Computed values

G₀W₀@r2SCAN (with r2SCAN's spin-orbit coupling added) run on trigonal BiSI (space group P3m1) finished: computed lowest direct G₀W₀ quasiparticle gap including SOC = 1.55 eV, computed offset of the smallest direct gap above the band gap in G0W0 with SOC = 0.11 eV
r2SCAN+rVV10 run on monoclinic Li₂Br₃(ClO₄) (space group P2) finished: computed band gap = 2.53 eV